Calculated properties

- three-coordinate F in the HfO₂ layer of a HfO₂ (4 nm)/SiO₂ (1.6 nm) gate stack with an interface dipole of +0.2 V: VASP (PBEsol, Makov-Payne) E_binding 0.000 eV, log10 of the threshold voltage shift in mV -0.561, decimal logarithm of the gate current per unit area in amperes per square centimetre -5.32, log10 of the random telegraph noise in µV 2.47